Calculated properties

r2SCAN gives GeTiY (I4/mmm) an absorptive part ε_2 of the interband dielectric function averaged from 800 to 2500 nm of 19.